Q: What does r²SCAN give for a Ga atom (bonded to 4 O; 2.99 Å from the defect) at interstitial H (charge +1; as a hydroxyl; nearest metals Ga at 2.3 Å, Ga at 2.4 Å, Ga at 2.7 Å, Ga at 2.9 Å and Ga at 3.0 Å) in non-crystalline Ga-Zn oxide of metal composition Ga:Zn = 5:1 (remark: such values missed their lab check; a learned potential made the glass)?
A: The NQCC C_Q for Ga-71 is -11.3 MHz and the electric field gradient asymmetry parameter is 0.58.

Task: estimate the r²SCAN with semicore states result for a Ga atom (bonded to 5 O at 1.85 to 2.07 Å) in non-crystalline In-Ga oxide of metal composition In:Ga = 1:5 (quenched sample no. 8, free of defects) (remark: such values missed their lab check; a learned potential made the glass).
Answer: NQCC C_Q for Ga-71 -15.6 MHz

Q: What does r²SCAN give for a Ga atom (bonded to 4 O; 3.94 Å from the defect) at an O vacancy (charge +2; the missing O was bonded to 3 Ga; nearest metals Ga at 1.6 Å, Ga at 2.0 Å, Ga at 2.1 Å, Ga at 3.6 Å and Ga at 3.6 Å) in amorphous-phase Ga2O3 (remark: such values missed their lab check; a learned potential made the glass; includes a lasting rearrangement of the glass; the sign means little, as η is near 1)?
A: The NQCC C_Q for Ga-71 is 14.5 MHz and the electric field gradient asymmetry parameter is 0.94.